DFT results

AlGeO3 [P-31m], at 10 GPa by r2SCAN => lattice constant a 4.749 Å, lattice constant c 5.614 Å, density 4.471 g/cm³, mean distance to the nearest neighbour 1.786 Å, change in volume -5.940 %
cubic intermetallic ZnCd₂ [Fm3̄m], with the lattice vectors of ZnSn₂ by r2SCAN (remark: doubtful: two programs disagree under PBEsol) => electron-phonon coupling constant λ 0.849
hexagonal calcium molybdenum boride (CaMoB₄) [P6/mmm] by PBEsol => formation energy -0.41 eV/atom
tetragonal gallium aluminum nitride (GaAl₃N₄) [P4̄m2], (100) in-plane biaxial strain of +2%, no out-of-plane cell relaxation by G0W0+BSE => refractive index at 589 nm with excitons 2.265
trigonal InAl₄BSb₆ [P3m1] by PBEsol => volume 28.2 Å³/atom
1T-titanium disulfide, under uniaxial strain of -1% in the [112̄0] direction by r²SCAN+D3(BJ) => mean transverse strain 0.193 %
tetragonal GeSi₄ [I4̄m2], pressure: 1 GPa by PET-OMAD-S (machine-learned potential) => lowest optical phonon at the zone centre (negative if imaginary) 78.87 cm⁻¹
triclinic Ba₂CaB₂Te₂Se₄ [P1̄] by PBEsol (remark: without LO-TO splitting) => highest zone-center phonon 736 cm-1
FePt2Cd [P4/mmm] by LDA (VWN) => density of states within about 0.2 eV of the Fermi level 0.647 states/eV per atom, mean Fermi velocity 4.424 10⁵ m/s, spin polarisation near the Fermi level -57.82 %, largest spin moment on one atom 2.987 μB
tetragonal beryllium magnesium zinc sulfide (BeMg₂ZnS₄) [P4̄2m] by LDA => mean electronic relative permittivity 5.000, long-wavelength refractive index (mean over directions) 2.236, birefringence (extraordinary less ordinary index) -0.035
orthorhombic CsK₄ClI₄ [Immm] by PBEsol => hole mass (harmonic mean over directions) 1.055 m_e, shear modulus (Hill average) 6.10 GPa, Young's modulus (Hill average) 15.63 GPa, highest zone-centre vibration of the computed cell 124.1 cm⁻¹, energy of mixing from Cs5ClI4 and K5ClI4 in the Immm structure 7.446 meV/atom, Poisson's ratio (Hill average) 0.282
MAX-phase V₂GaC by MS-PBEl => density of states within about 0.2 eV of the Fermi level 0.581 states/eV per atom